According to r2SCAN+rVV10, the reaction Ru(tmm)(CO)3 → C7H5O3Ru* + H* (by C-H scission; Ru(tmm)(CO)3 = tricarbonyl(trimethylenemethane)ruthenium) at a full inhibitor layer of 1-hexene (bound by BuCHCH2 → C6H11* + ½ H2; 4.4 per nm²), less one molecule per cell, on Ru(0001) (clean surface) (supercell area of 1.57 nm²) has a reacting C···H separation at the transition state of 1.58 Å, a reacting H···Ru separation at the transition state of 1.64 Å and a reacting C···Ru separation at the transition state of 2.30 Å.
At the r2SCAN+rVV10 level, the reaction Hf(NMe2)4 → C8H23HfN4* + H* (by C-H scission; Hf(NMe2)4 = tetrakis(dimethylamido)hafnium) at a full inhibitor layer of acetone (bound by acetone → C3H5O* + ½ H2; 4.7 per nm²) on bare W(110) (1.48 nm² cell) (remark: an unconfirmed saddle) shows a reacting C···H separation at the transition state of 1.80 Å, a reacting H···W separation at the transition state of 2.04 Å and a reacting C···W separation at the transition state of 3.70 Å.